Calculated properties

optB88-vdW predicts that the Pd-Al compound Pd7Al3 (C2/m) (-2.4% biaxial strain in the (010) plane) has a density of states within about 0.2 eV of the Fermi level of 0.304 states/eV per atom.